Simulation summary

compound & system & theory & remark & electric quadrupole coupling constant C_Q of the O-17 nucleus [MHz] \\
\hline
a-InGaZnO$_{4}$ obtained at a quenching rate of 270 K ps⁻¹ & O atom (bonded to 2 In and 1 Ga; 3.63 Å from the defect) at an O vacancy holding two H (charge 0; as two H on metals; the missing O was bonded to 2 In and 2 Ga; nearest metals Ga at 1.8 Å, In at 2.1 Å, Ga at 2.4 Å, In at 2.5 Å and In at 3.6 Å) & LAK on r²SCAN geometries & such values missed their lab check; a learned potential made the glass & 4.66 \\